## HfVS₂Te₂, freestanding sheet
PBEsol results
net spin moment: 0.2 μB per atom

## Sn2S3Te, neutral S vacancy (site 1 of 2) in a sheet, 36-atom cell, from the pure elements
HSE06 results
remark: doubtful: it includes the strain energy of another functional's geometry
ΔEf: 1.4 eV

## Mn5Fe (space group P-6m2)
HSE06 results
DOS near EF (about ±0.4 eV): 0.680 states/eV per atom
VRH shear modulus G: 125.2 GPa
Hill Young's modulus EH: 333.8 GPa
highest Gamma-point phonon wavenumber of the calculated cell: 340.7 1/cm
alloy formation energy referenced to the P6/mmm phases of iron and manganese: 289.3 meV atom⁻¹
Hill-averaged Poisson ratio: 0.333

## Ni₇Ge₂Si (space group I4/mmm), (100) facet, d_slab = 3.6 Å
HSE06 results
workfunction: 4.8 eV

## TiTaIr₂ (space group P4/mmm), Nb_Ta defect, 1 in every 8 substituted
HISS results
DOS near EF (about ±0.4 eV): 0.200 states/eV per atom

## MgAl2Se4 (space group I-42m), P substituting for Se, 1 in 20
MACE-MPA-0 (machine-learned potential) results
substitution energy E_sub: 1.7 eV

## Sr2GeN2 (space group Cmce), (110) surface, 4.8 Å film
r2SCAN results
calculated smallest valence-to-conduction band gap at the same k-point: 1.166 eV

## lithium trititanate (space group P2₁/m), Nb_Ti defect (site 3 of 3), 1 in every 12 substituted
PBEsol results
substitution energy E_sub: 1.9 eV

## Mn3CoAl4 (space group P4/mmm), Ge substituting for Al (12-fold site), 1 in 16
PET-OMat-S (machine-learned potential) results
substitution energy E_sub: 0.5 eV

## Y₄O (space group Pm3̄m), neutral V_Y defect (12-fold site), Y-rich limit, 35-atom supercell
PBEsol results
ΔEf: 1.4 eV

## LiIrBi₂O₆ (space group R3), Te_Bi defect (site 1 of 2), 1 in every 8 substituted
PBEsol results
DOS near EF (about ±0.4 eV): 0.448 states/eV per atom

## Pd₆AgSb (space group P4/mmm), neutral Oᵢ defect, calculated in a cell of 32 atoms
HSE06 results
DOS near EF (about ±0.4 eV): 0.434 states/eV per atom

## Zr₄RhGa (space group I422)
PBEsol results
minimum optical phonon frequency ω_min at the Γ point (imaginary modes negative): 75.86 1/cm

## BaSrCdAs₂ (space group Cmc2₁)
PBEsol results
bulk modulus K: 42 GPa

## Ba4AgIn (space group P4/mmm)
SOGGA results
remark: doubtful: it includes the strain energy of another functional's geometry
E_form: -0.2 eV per atom

## Y₄Ru₂Ag, thin (0001)-oriented layer, slab thickness of about 8 Å, surface indexed in the ordered cell
TASK results
workfunction: 2.0 eV

## LaHf2Pd9 (space group P4/mmm), V substituting for Hf, 1 in 4
HSE06 results
DOS near EF (about ±0.4 eV): 0.148 states/eV per atom
spin polarisation of the electronic states near the Fermi level: 5.63 %
M_tot per cell: 2.246 μ_B
largest on-site spin moment: 2.108 μ_B

## MoAl₅ (space group C2/c), Sr_Mo defect, 1 in every 6 substituted
LDA results
remark: doubtful: it includes the strain energy of another functional's geometry
substitution energy E_sub: 3.6 eV

## HfTiNbSi₆ (space group Imm2), (110) facet, d_slab = 6.9 Å
r2SCAN results
specific surface energy: 1.6 J/m²

## cadmium telluride (space group Pnma), (010) facet, d_slab = 9.5 Å
HSE06 results
calculated smallest valence-to-conduction band gap at the same k-point: 2.303 eV
lab value: bulk CdTe (cubic, F-43m): band gap = 1.44 eV (direct)

## YZrN2 (space group R-3m), Hf substituting for Zr, 1 in 7
SevenNet-l3i5 (machine-learned potential) results
substitution energy E_sub: -0.3 eV

## Mn₃Au₄ (space group I4/mmm)
PBEsol results
remark: not the ground state
volume per atom: 16 A^3/atom

## SrSnS₃ (space group R3̄), (112̄0) facet, d_slab = 6.8 Å
PBEsol results
specific surface energy: 0.3 J/m²

## Sc2Zr2Ag (space group I4/mmm), neutral Ag vacancy, 25-atom cell
PBEsol results
DOS near EF (about ±0.4 eV): 1.272 states/eV per atom

## Hf₃Co₄Ge₄ (space group C2/m), W_Hf defect (6-fold site), 1 in every 9 substituted
r2SCAN results
substitution energy E_sub: 2.9 eV

## AuBiAs (space group P2₁3), (001) facet, d_slab = 9.8 Å
BLYP results
workfunction: 4.0 eV

## CsGaSe₂ (space group C2/c), neutral V_Se defect, calculated in a cell of 32 atoms
PBEsol results
calculated width of the largest electronic gap close to EF: 1.864 eV
calculated energy separation between the highest filled and lowest empty states: 1.864 eV

## Ti₃Ni₄As₄ (space group I4̄2m), neutral Ni_Ti defect (site 2 of 2), calculated in a cell of 33 atoms
HSE06 results
remark: doubtful: the step to a band edge, which was taken from another method's bands, may not hold here
calculated energy separation between the highest filled and lowest empty states: 0.000 eV

## In₄Al₃P₅Sb₂ (space group Cm), neutral V_In defect (site 3 of 4), calculated in a cell of 42 atoms
PBEsol results
remark: doubtful
M_tot per cell: 0.361 μ_B
largest on-site spin moment: 0.043 μ_B

## Li9NS3 (space group Pm-3m), Pb substituting for Li (8-fold site), 1 in 36
HSE06 results
remark: doubtful
M_tot per cell: 0.500 μ_B
largest on-site spin moment: 0.109 μ_B

## PdNiCuIn₂ (space group P3m1), (112̄0) facet, d_slab = 4.3 Å
PBEsol results
specific surface energy: 1.1 J/m²

## HfMoSi4 (space group P4/mmm), (110) surface, 9.1 Å film
r2SCAN results
specific surface energy: 1.8 J/m²